Simulation summary

With r2SCAN on r2SCAN+rVV10 geometries, we obtain for a surface F atom (bonded to Hf; 0.5 Å below the adsorbate-free surface's top heavy atom) beside intact adsorbed SiHMe3 on fluorinated monoclinic HfO2(-111), with 18.3 F per nm² (coverage 0.76 per nm²) (remark: the surface is metastable, as it has a lower form; a bond of the surface opens) a Bader charge of F (ground state) of -0.68 e and a Bader charge of F (with the core hole, counting its charge) of 0.04 e.